Calculated properties

Formula	Symmetry	System	Method	Remark	Result
TiSi2	Cmcm	tungsten interstitial defect (W_i)	r²SCAN	-	partial charge on tungsten from Bader analysis -1.18 e; W magnetic moment 0 μ_B; defect relaxation volume 34.4 Å3; minimum W-Si distance 2.28 Å; minimum W-Ti distance 2.66 Å
CdTe (space group F-43m) doped with 2.3×10²⁰ cm⁻³ P occupying 1.56% of the Te sublattice	-	neutral dopant repeated periodically, cell clamped at the dopant-free r2SCAN+rVV10 lattice, SO coupling ignored	TASK on r2SCAN geometries	the same calculation in HSE06 missed its lab check	calculated doped-minus-undoped band gap difference using the host-like band edges -0.024 eV